First-principles data

[DFT (LDA)] Rb2NaLiCu2As2 [Pm]: mean electron effective mass = 0.22 electron masses